Simulation summary

crystal	space group	case	method	remark	calculated band gap [eV]
InGa₂Al₂As₅	I4̄m2, no. 119	+3% [110] uniaxial strain, lateral dimensions fixed	MGGAC	-	1.71
La₆Sb₃Se₂S	C2/m, no. 12	under uniaxial strain of +3% in the [010] direction	r²SCAN	-	0.00
ZrHf₂SSe₅	P3m1, no. 156	under uniaxial strain of -0.5% in the [112̄0] direction	HSE	-	1.01
Li₃TlI₄	Cmmm, no. 65	-	HSE	-	3.35
ZrSe	Cmcm, no. 63	-	rev-vdW-DF2	-	0.00
Sc2HfAg	P4/mmm	-	MS2	-	0.00
InGeCrF6	P3	-1.5% uniaxial strain along [11-20]	LDA	-	1.61
Cu₂HgGeTeSSe₂	P1, no. 1	-	r²SCAN	doubtful: so small a gap may close between the k-points	0.04
Na3AsS4	I-43m	-	M05-2X	-	5.54
Ba₂LaTaO₆	C2/m, no. 12	-	DD-RSH-CAM	-	6.26
KF₃	R3̄m, no. 166	-	WC	-	2.28
Zr2S3Te	P3m1	+1% biaxial strain in the (0001) plane	LDA	-	0.00